Calculated properties

CoFe (space group R-3m, #166)
functional: r²SCAN
DOS near E<sub>F</sub> (about ±0.2 eV): 0.762 states/eV per atom
average Fermi velocity: 3.570 10⁵ m/s
spin polarisation near the Fermi level: -67.05 %
largest local spin magnetic moment μ<sub>spin</sub>: 2.769 Bohr magnetons
experiment: Fe0.5Co0.5 (B2, Pm-3m): ordered moment 3 μB (for Fe, ordered alloy, approximate value, polarised neutron diffraction)

CdMgTe<sub>2</sub> (space group R3m, #160)
functional: PBE
average volume per atom: 35.1 Å3/atom

Ge<sub>2</sub>Ni<sub>2</sub>Sr (space group I4/mmm, #139), 3 GPa
functional: PBE
ΔV/V: -3.678 %

Ga<sub>3</sub>In<sub>2</sub>N<sub>6</sub>Y (space group P3m1, #156), +0.75% equibiaxial strain in (0001)
functional: HSE06@PBE
calculated E<sub>g</sub>: 1.57 eV